Computed values

PBEsol gives MnGa12 in Im-3 a volume per atom of 15.9 Å³ per atom.